Crystal & Space group & Theory & Result \\
\hline
NaYS2 & R-3m & r2SCAN+rVV10 & minimum optical vibrational frequency 135 cm⁻¹; highest zone-centre vibrational frequency including the LO shift 337 cm⁻¹; Na vibrational wavenumber (in phase with its own images) 162 cm⁻¹ \\
I$_{2}$O$_{2}$TaTl & P4/mmm & r2SCAN+rVV10 & minimum optical vibrational frequency -110 cm⁻¹; highest zone-centre vibrational frequency including the LO shift 628 cm⁻¹ \\
LaNi$_{5}$Sb$_{3}$ & Cmcm & r2SCAN meta-GGA & minimum optical vibrational frequency 33 cm⁻¹; highest Γ-point phonon frequency without LO–TO splitting 275 cm⁻¹; La vibrational wavenumber (in phase with its own images) 80 cm⁻¹ \\
I$_{2}$OTa & C2/m & r2SCAN+rVV10 & minimum optical vibrational frequency 57 cm⁻¹; highest zone-centre vibrational frequency including the LO shift 734 cm⁻¹ \\
Ge$_{5}$La$_{2}$Pt$_{3}$ & Ibam & r2SCAN meta-GGA & minimum optical vibrational frequency 30 cm⁻¹; highest Γ-point phonon frequency without LO–TO splitting 237 cm⁻¹; La vibrational wavenumber (in phase with its own images) 109 cm⁻¹ \\
AuKSe$_{2}$ & P4/mbm & r2SCAN+rVV10 & minimum optical vibrational frequency 24 cm⁻¹; highest zone-centre vibrational frequency including the LO shift 243 cm⁻¹; K vibrational wavenumber (in phase with its own images) 106 cm⁻¹ \\
ZnNbOCl4 & Cm & r2SCAN+rVV10 & minimum optical vibrational frequency -39 cm⁻¹; highest zone-centre vibrational frequency including the LO shift 751 cm⁻¹ \\
B$_{2}$Pd$_{3}$Y & P6/mmm & r2SCAN meta-GGA & minimum optical vibrational frequency -35 cm⁻¹; highest Γ-point phonon frequency without LO–TO splitting 528 cm⁻¹ \\
AsCa$_{3}$Cl$_{3}$ & Pm$\bar{3}$m & r2SCAN+rVV10 & minimum optical vibrational frequency 74 cm⁻¹; width of the negative-permittivity region between 30 and 330 cm⁻¹ 93 cm⁻¹ \\
molybdenum(VI) oxide & C2 & r2SCAN+rVV10 & minimum optical vibrational frequency -113 cm⁻¹; highest zone-centre vibrational frequency including the LO shift 1017 cm⁻¹ \\
AgAlI$_{4}$ & I4$_{1}$/a & r2SCAN+rVV10 & minimum optical vibrational frequency 24 cm⁻¹; highest zone-centre vibrational frequency including the LO shift 366 cm⁻¹; Ag vibrational wavenumber (in phase with its own images) 82 cm⁻¹ \\
Tl3InCl4 & Pmmn & r2SCAN+rVV10 & minimum optical vibrational frequency 9 cm⁻¹; highest zone-centre vibrational frequency including the LO shift 208 cm⁻¹ \\
RbSbSe$_{2}$ & C2/c & r2SCAN+rVV10 & minimum optical vibrational frequency 28 cm⁻¹; highest zone-centre vibrational frequency including the LO shift 232 cm⁻¹ \\
rock-salt nickel hydride & - & r2SCAN meta-GGA & minimum optical vibrational frequency 543 cm⁻¹; highest Γ-point phonon frequency without LO–TO splitting 543 cm⁻¹; vibrational frequency of H with all other atoms fixed 538 cm⁻¹ \\
sodium yttrium chloride & R$\bar{3}$ & r2SCAN+rVV10 & minimum optical vibrational frequency 81 cm⁻¹; highest zone-centre vibrational frequency including the LO shift 305 cm⁻¹; Na vibrational wavenumber (in phase with its own images) 167 cm⁻¹ \\
K2NiF4-type O$_{4}$Sr$_{2}$Zr & - & r2SCAN+rVV10 & minimum optical vibrational frequency 35 cm⁻¹; highest zone-centre vibrational frequency including the LO shift 752 cm⁻¹ \\
C40 vanadium disilicide & - & r2SCAN meta-GGA & minimum optical vibrational frequency 158 cm⁻¹; highest Γ-point phonon frequency without LO–TO splitting 433 cm⁻¹; root mean square phonon frequency ω$_{rms}$ 314 cm⁻¹ \\
As$_{2}$K$_{2}$Pd & Cmcm & r2SCAN+rVV10 & minimum optical vibrational frequency 46 cm⁻¹; highest zone-centre vibrational frequency including the LO shift 291 cm⁻¹ \\
Ra2SrBr6 & Immm & r2SCAN+rVV10 & minimum optical vibrational frequency 42 cm⁻¹; highest phonon frequency 149 cm⁻¹ \\
Cl$_{3}$LiTe$_{2}$ & C2/m & r2SCAN+D4 & minimum optical vibrational frequency 24 cm⁻¹; highest zone-centre vibrational frequency including the LO shift 411 cm⁻¹; total width of the hyperbolic bands 245 cm⁻¹; frequency of the softest polar mode 24 cm⁻¹ \\
rhombohedral molybdenum disulphide & - & r2SCAN+rVV10 & minimum optical vibrational frequency 288 cm⁻¹; highest zone-centre vibrational frequency including the LO shift 471 cm⁻¹ \\
W(BO3)2 & P-3 & r2SCAN+rVV10 & minimum optical vibrational frequency 150 cm⁻¹; highest zone-centre vibrational frequency including the LO shift 1463 cm⁻¹; total width of the hyperbolic bands 415 cm⁻¹ \\
tin(IV) sulfide & R$\bar{3}$m & r2SCAN+rVV10 & minimum optical vibrational frequency 23 cm⁻¹; highest zone-centre vibrational frequency including the LO shift 361 cm⁻¹ \\
MgBeF4 & Cmcm & r2SCAN+rVV10 & minimum optical vibrational frequency 145 cm⁻¹; highest zone-centre vibrational frequency including the LO shift 1003 cm⁻¹; total width of the hyperbolic bands 547 cm⁻¹ \\
lithium fluoroborate & I4$_{1}$/amd & r2SCAN+rVV10 & minimum optical vibrational frequency 64 cm⁻¹; highest zone-centre vibrational frequency including the LO shift 1218 cm⁻¹; Li vibrational wavenumber (in phase with its own images) 253 cm⁻¹ \\
CuHfSe$_{3}$Tl & Cmcm & r2SCAN+rVV10 & minimum optical vibrational frequency 32 cm⁻¹; highest zone-centre vibrational frequency including the LO shift 223 cm⁻¹; Tl vibrational wavenumber (in phase with its own images) 45 cm⁻¹ \\
Zr(SCN)2S & C2/m & r2SCAN+rVV10 & minimum optical vibrational frequency -41 cm⁻¹; highest zone-centre vibrational frequency including the LO shift 2177 cm⁻¹ \\
ClScTe & P4$_{2}$/mmc & r2SCAN+rVV10 & minimum optical vibrational frequency 53 cm⁻¹; highest zone-centre vibrational frequency including the LO shift 315 cm⁻¹ \\
lead chloride iodide & Pnma & r2SCAN+rVV10 & minimum optical vibrational frequency 14 cm⁻¹; highest zone-centre vibrational frequency including the LO shift 205 cm⁻¹ \\
CdCsSe$_{3}$Y & Cmcm & r2SCAN+rVV10 & minimum optical vibrational frequency 40 cm⁻¹; highest zone-centre vibrational frequency including the LO shift 225 cm⁻¹; total width of the hyperbolic bands 102 cm⁻¹; frequency of the softest polar mode 55 cm⁻¹ \\
In$_{8}$KNi & Fm$\bar{3}$m & r2SCAN meta-GGA & minimum optical vibrational frequency -23 cm⁻¹; highest Γ-point phonon frequency without LO–TO splitting 187 cm⁻¹ \\
Na2ZrCl6 & P21/c & r2SCAN+rVV10 & minimum optical vibrational frequency 35 cm⁻¹; highest zone-centre vibrational frequency including the LO shift 355 cm⁻¹; total width of the hyperbolic bands 97 cm⁻¹; frequency of the softest polar mode 55 cm⁻¹ \\